Computed values

| Crystal | Space group | experimental value | Functional | Result |
|---|---|---|---|---|
| sphalerite SeZn | - | formation enthalpy = -163 kJ/mol (298 K) | r2SCAN+rVV10 | energy of formation -0.83 eV per atom |
| Au₃CsP₂Rb₂ | R3̄m | - | r2SCAN+rVV10 | volume 28.9 Å³ per atom |